First-principles data

With PBEsol, we obtain for GdHO in R-3m, rhombohedral (biaxially strained by -1.5% in the (0001) plane) a hole effective mass (harmonic mean over directions) of 0.807 m0, a highest spin magnetic moment among all atomic sites of 6.775 μ_B, a strain energy E_s of 5.070 meV atom⁻¹ and a mean biaxial stress (tension positive) of -4.045 GPa.
With PBEsol+D3, we obtain for C5H8F4N2O in C2/c (+1.5% biaxial strain in the (001) plane) a theoretical band gap E_g of 4.24 eV.
With rigid-ion Morse (force field), we obtain for Sr3ZnO4 in Amm2 a volume per atom of 20.2 A^3/atom.
Calculations on ordered ScSb2O4Br0.5Cl0.5 in I4/mmm, tetragonal with SevenNet-l3i5 (machine-learned potential) (remark: without LO-TO splitting) yield a highest phonon wavenumber at q = 0 (without LO–TO splitting) of 544 cm^-1.
With HSE06+D3(BJ), we obtain for CrIrTe in Cmcm, orthorhombic (pressure: 2 GPa) a volume per atom of 17.9 A^3/atom.
Calculations on Hf3Ir6ScY2 in Immm, orthorhombic with MACE-MPA-0 (machine-learned potential) (remark: doubtful: it relaxed to a cell whose proportions differ from the given one's by over 8%) yield a volume per atom of 18.5 A^3/atom.
With HSE06, we obtain for Cs2I5Sc in P4/mmm, tetragonal ([001] axis strained by +1.5%, remaining dimensions unchanged) a mean NN distance of 3.206 angstrom, a shortest I–neighbor distance in the first coordination shell of 2.866 angstrom and a longest center-to-vertex distance in the I coordination polyhedron of 2.933 angstrom.
With r²SCAN, we obtain for ordered TiGa0.75Al0.25 in Pmm2, orthorhombic a ρ_calc of 5.553 g/cm^3, a mean NN distance of 2.601 angstrom, a unit-cell edge length a of 3.097 angstrom, a cell length b of 4.014 angstrom, a lattice parameter c of 10.29 angstrom and an average Ti-site bond length (7 nearest neighbors) of 2.758 angstrom.